A nitrogen substitutional on oxygen neighboring a niobium substitutional on hafnium (N(O)–Nb(Hf)) in monoclinic hafnium dioxide [P21/c, monoclinic] was studied in HSE06 (remark: N_O–Nb_Hf(+6) may not be converged), where its (5+/6+) defect level above the top of the valence band equals 0.46 eV and its (5+/6+) defect level below the bottom of the conduction band equals 5.23 eV.